Calculated properties

180-degree domain wall lying in (010) in ferroelectric Pca21 ZrO2, +1.5% a-axis and 0% b-axis strain transverse to the polar axis, tetragonal pattern maintained, polar layers half a cell out of registry | r²SCAN+rVV10 (remark: not checked against measurements) | calculated band gap Eg (of a single domain, on the supercell's k-mesh) 4.38 eV | calculated band gap Eg (with the walls, on the supercell's k-mesh) 4.36 eV | upward shift of the valence band top from its single-domain position 0.03 eV | conduction band offset relative to a single domain 0.02 eV
gadolinium-doped wurtzite AlN (33.3% of cation sites), 0 GPa, one Al32Gd16N48 quasirandom supercell, lowest of the unconstrained ferroelectric switching paths found, 48 formula units | HSE06 on r²SCAN+rVV10 geometries (remark: 4f levels left out) | calculated band gap Eg (at the transition state) 3.57 eV
SrZrO3 (perovskite, 8 f.u. cell, 4 Ba in place of Sr), one quasi-random cell, stress-free, space group Pmm2 | PBEsol (remark: not checked against measurements) | calculated band gap Eg 3.47 eV
Pca2₁ Hf0.5Zr0.5O2 with 6.25% Ga on cation sites, compensated by vacancies on 1.56% of O sites, zero pressure, one Hf15Zr15Ga2O63 SQS | r2SCAN (remark: not checked against measurements) | calculated band gap Eg (counting any defect levels) 4.04 eV
polar orthorhombic (Pca21) HfO2, (001) film at 0% biaxial strain, uniform polarization reversal with the polar and spacer layers swapping roles | HSE06 on r²SCAN+rVV10 geometries | calculated band gap Eg (at the transition state) 6.45 eV
3-layer stack of GaS in AbbA CaaC AbbA stacking, bottom-up stacking notation, uppercase anions | HSE06 on r²SCAN+rVV10 geometries (remark: not checked against measurements) | calculated band gap Eg 2.67 eV
tetragonal (P42/nmc) HfO2 with La on 9.38% of the cation sites and P on 9.38% of the cation sites, stress-free, one quasi-random Hf26La3P3O64 cell | r2SCAN (remark: not checked against measurements; the tetragonal cell is distorted, and is tetragonal only on average) | calculated band gap Eg (counting any defect levels) 4.67 eV
wurtzite GaN with Zn on 25% of the cation sites and Hf on 25% of the cation sites, stress-free, one quasi-random Ga24Zn12Hf12N48 cell, lowest unconstrained path found for polarization reversal in 48 formula units | HSE06 on r²SCAN+rVV10 geometries | calculated band gap Eg (at the transition state) 2.38 eV